Simulation summary

Formula, System, Theory, Remark, "Segregation energy relative to the equivalent site in bulk TiSi₂ (negative if bound), most stable site [eV]"
Co substituting for Si at the (113) twin boundary in C54 TiSi2, "1.4 solute atoms per nm², with a the shortest axis and c the longest", PBEsol, not checked against measurements, -2.61